DFT results

Fe3As2O8 [P-1], +2% biaxial strain in the (001) plane | DFT-r2SCAN | magnetic moment 0.9 μB per atom